Simulation summary

formula	symmetry	method	result	experiment
chalcopyrite copper aluminum selenide	I$\bar{4}$2d	r²SCAN+rVV10	mass density 4.83 g/cm³; cohesive energy E$_{c}$ 4.06 eV/atom	density 4.7 g/cm³ (chalcopyrite)
Cs$_{24}$Pr$_{7}$YSb$_{16}$O$_{48}$	P$\bar{3}$m1	DFT-r2SCAN	mass density 5.20 g/cm³; formation energy ΔE$_{cp}$ relative to the most competing phases 0 meV/atom	-
CoNi$_{8}$Sn$_{2}$S$_{2}$	I$\bar{4}$m2	DFT-r2SCAN	mass density 8.14 g/cm³; formation energy ΔE$_{cp}$ relative to the most competing phases 39 meV/atom; cohesive energy E$_{c}$ 4.40 eV/atom; N(E$_{F}$) 0.49 per eV per atom	-
Ba$_{8}$InRh$_{7}$F$_{40}$	P$\bar{1}$	DFT-r2SCAN	mass density 5.55 g/cm³; formation energy ΔE$_{cp}$ relative to the most competing phases 70 meV/atom; cohesive energy E$_{c}$ 4.55 eV/atom	-
Cu2ZnSiTeS3	Cm	r²SCAN+rVV10	mass density 4.71 g/cm³; formation energy ΔE$_{cp}$ relative to the most competing phases 48 meV/atom; cohesive energy E$_{c}$ 3.83 eV/atom	-
TaSiAs	P4/nmm	DFT-r2SCAN	mass density 9.77 g/cm³; formation energy ΔE$_{cp}$ relative to the most competing phases -48 meV/atom; cohesive energy E$_{c}$ 5.71 eV/atom; N(E$_{F}$) 0.24 per eV per atom	-
Tl$_{2}$SiSe$_{3}$	P$\bar{1}$	r²SCAN+rVV10	mass density 6.53 g/cm³; formation energy ΔE$_{cp}$ relative to the most competing phases -7 meV/atom; cohesive energy E$_{c}$ 3.49 eV/atom	density 6.49 g/cm³ (triclinic, X-ray density)
TaWMo	Fmm2	DFT-r2SCAN	mass density 15.57 g/cm³; formation energy ΔE$_{cp}$ relative to the most competing phases 82 meV/atom; cohesive energy E$_{c}$ 7.25 eV/atom; N(E$_{F}$) 0.45 per eV per atom	-